AlH(dmap) adsorbed on Ni(111), dmap: 1-dimethylamino-2-propoxide by rev-vdW-DF2 (remark: this method missed its lab check; some starts fell apart, so it may be short-lived) → formation energy (against Al(s), CH4(g), H2O(g), NH3(g) and H2(g)) 2.34 eV
MoBr on Si-terminated Mo3Si(110) with 14.8 preadsorbed Si atoms per nm², 1.35 nm² of surface per periodic cell by r2SCAN+rVV10//rev-vdW-DF2 (remark: the same calculation in rev-vdW-DF2 missed its lab check on clean surfaces; the surface itself rearranges; the layer has a lower arrangement that the search missed) → formation energy (against Mo(s), HBr(g) and H2(g)) -1.62 eV, change in adsorption energy from the clean surface (positive if weaker) -0.67 eV
CH2OH on Mo(110) with 7.1 preadsorbed CO per nm², 1.12 nm² of surface per periodic cell by optB88-vdW//rev-vdW-DF2 (remark: the same calculation in rev-vdW-DF2 missed its lab check on clean surfaces) → formation energy (against CH4(g), H2O(g) and H2(g)) 0.49 eV, change in adsorption energy from the clean surface (positive if weaker) 0.01 eV
amorphous InGaZnO4 containing an O_i defect, at a site where it rests at charge 0 as a peroxide ion, with O bonded to Ga at 2.04 Å, Zn at 2.16 Å, In at 2.27 Å, and O bonded to Ga at 2.06 Å, Ga at 2.15 Å, In at 2.42 Å, Fermi level at the conduction band minimum, against ½O2 by HSE06 (remark: a learned potential made the glass; not checked against measurements, and a related check on crystals missed; one site in one model; includes a lasting rearrangement of the glass) → formation energy (charge -2) -1.17 eV
an O vacancy near the interface of GeO2 on Ge(001), 0.9 Å into the amorphous GeO2 from interface 2, at a site bonded to 2 Ge, Fermi level at the VBM of Ge, against O2 molecules by HISS (remark: one site in one model; not checked against measurements) → formation energy (charge +2) 5.11 eV, formation energy (charge +1) 5.15 eV, formation energy (charge 0) 3.38 eV, formation energy (charge -1) 5.80 eV, formation energy (charge -2) 6.77 eV
interstitial Cl in a non-crystalline In-Ga-Zn mixed oxide (In:Ga:Zn = 3:2:1 by moles of metal), at a site where it is a chloride anion at net charge -1, Cl bound to In neighbors at 2.60 and 2.85 Å, electron chemical potential at the CBM, μ_Cl = ½μ(Cl2) by DD-PBE0 (remark: a learned potential made the glass; not checked against measurements; one site in one model; includes a lasting rearrangement of the glass) → formation energy (charge -1) -0.85 eV
Ga on Al's site near the interface of amorphous Al2O3 on amorphous InGaZn4O7, 5.1 Å into the amorphous Al2O3 from interface 2, at a site bonded to 5 O, Fermi level at the VBM of amorphous InGaZn4O7, against α-Ga and fcc Al by HSE06 (remark: one site in one model; a hybrid's energy for a metal is a doubtful reference; not checked against measurements) → formation energy (charge 0) 2.91 eV
adsorbed AlH on Al-terminated Ni2Al3(10-11) by rev-vdW-DF2 (remark: this method missed its lab check) → formation energy (against Al(s) and H2(g)) -0.29 eV
one added water molecule (whole or as two hydroxyls) in amorphous In-Ga oxide (In:Ga = 1:5), mean over sites beside voids, Fermi level at the conduction band minimum, against water vapour by r2SCAN (remark: a learned potential made the glass; not checked against measurements, and a related check on crystals missed; without dispersion) → formation energy (charge 0, as two hydroxyls) -1.04 eV, formation energy (charge 0, as a whole molecule) -0.63 eV
atomic H adsorbed on Al-terminated RuAl(100) precovered with 5.6 Cl per nm², 1.07 nm² cell by RPBE//rev-vdW-DF2 (remark: the same calculation in rev-vdW-DF2 missed its lab check on clean surfaces; the search may have missed a lower arrangement of the layer) → formation energy (against H2(g)) -0.19 eV, change in adsorption energy from the clean surface (positive if weaker) -0.03 eV
Ir(cod)Cp adsorbed on Ir(211) precovered with 5.5 H per nm², 1.82 nm² cell, cod: 1,5-cyclooctadiene by RPBE//rev-vdW-DF2 (remark: the same calculation in rev-vdW-DF2 missed its lab check on clean surfaces) → formation energy (against Ir(cod)Cp(g)) 0.54 eV, change in adsorption energy from the clean surface (positive if weaker) 1.83 eV
AlH(CH3) adsorbate on the RhAl(110) slab with mixed Al–Rh termination and a pre-existing adlayer of 3.0 CH2CHCH2 units per nm², 1.01 nm² of surface per periodic cell by optB88-vdW//rev-vdW-DF2 (remark: the same calculation in rev-vdW-DF2 missed its lab check on clean surfaces) → formation energy (against Al(s) and CH4(g)) -1.14 eV
interstitial H near the interface of nitrided SiO2 on Si(110), 0.5 Å into a-SiO2 from interface 1, 1 N neighbours at q = +1, 1 Si neighbours at q = -1, E_F = E_VBM(Si), vs. H2 molecules by HSE06 (remark: one site in one model; not checked against measurements) → formation energy (charge +1) -0.40 eV, formation energy (charge -1) 2.21 eV
Hf-site In near the a-HfO2/a-InGaZnO4 interface, a-HfO2 side of interface 1, 5.7 Å in, bonded to 7 O, E_F = E_VBM of amorphous InGaZnO4, against elemental tetragonal In and hcp Hf by r2SCAN (remark: one site in one model; not checked against measurements) → formation energy (charge -1) 7.95 eV
H atom on the mixed Al/Ni-terminated NiAl(110) surface bearing 5.3 Al(CH3)/nm², 0.94 nm² of surface per periodic cell by optB88-vdW//rev-vdW-DF2 (remark: the same calculation in rev-vdW-DF2 missed its lab check on clean surfaces) → formation energy (against H2(g)) -0.13 eV, change in adsorption energy from the clean surface (positive if weaker) 0.12 eV
In vacancy near the interface of pseudomorphic In0.5Ga0.5As on InP(001), 2.2 Å into the In0.5Ga0.5As from interface 1, at a site bonded to 4 As, Fermi level at the VBM of In0.5Ga0.5As, against tetragonal In by HISS (remark: one site in one model; a hybrid's energy for a metal is a doubtful reference; not checked against measurements) → formation energy (charge -2) 5.24 eV